Calculated properties

Mo2 Re2 S7 Se1 (#6), Se_i^{×}, 24-atom cell, from the pure elements by SevenNet-0 (machine-learned potential) (remark: doubtful: it includes the strain energy of another functional's geometry) → defect formation enthalpy ΔH_f 2.61 eV